According to rev-vdW-DF2, Cu(Me-amd) adsorbed on Al-terminated θ-CuAl2(001) precovered with 15.7 Al per nm² (1.46 nm² cell, Me-amd: N,N'-dimethylacetamidinate) (remark: the surface itself rearranges; an adsorbed state may be short-lived) has a smallest bond length between Cu of the adsorbate and Al of the surface of 2.46 angstrom, a smallest bond length between N of the adsorbate and Al of the surface of 1.90 angstrom, an adsorbate Cu–N bond length of 2.00 angstrom, a longest carbon-nitrogen bond length in the adsorbate of 1.46 angstrom and a d_C–C of the adsorbed species of 1.51 angstrom.